Ba3S4I2 [C2/c] by r2SCAN+rVV10 and r2SCAN => frequency of the strongest IR mode 172 cm⁻¹, intensity of the strongest IR band 268 km/mol, ΣI_IR 1206 km/mol, highest polar longitudinal optical phonon frequency 215 cm⁻¹
IrLaP [I4_1md, tetragonal] by r2SCAN meta-GGA => superconducting pairing gap 0.85 meV, relative width of the superconducting gap distribution 39 %, λ_L 83 nm, coherence length ξ 54 nm, Sommerfeld constant γ including the electron-phonon factor (1 + λ) 6.6 mJ/(K² mol of formula units), DOS at E_F summed over both spin channels 0.52 per eV per atom